First-principles data

| formula | symmetry | theory | computed band-gap energy [eV] |
|---|---|---|---|
| barium mercury sulfide BaHgS2 | Pmc2_1, no. 26 | HSE06 hybrid DFT | 2.0 |
| CoC2PO4NH6 | P-1 | HSE06 hybrid DFT | 5.1 |
| Cu2Ga2Te3S | C2 | DD-RSH-CAM with spin-orbit coupling | 1.6 |
| K3AsSe3 | P2_13, no. 198 | HSE06 hybrid DFT | 3.0 |
| molybdenum aluminum germanide MoAlGe | Fdd2, no. 43 | r2SCAN meta-GGA | 0.0 |
| La-Rh-In compound La3Rh2In3 | C2/m, no. 12 | r2SCAN meta-GGA | 0.0 |
| double perovskite Ba2MgWO6 | - | HSE06 hybrid DFT | 4.3 |
| Mn-Co-Ga compound MnCo2Ga3 | P-3m1, no. 164 | r2SCAN meta-GGA | 0.0 |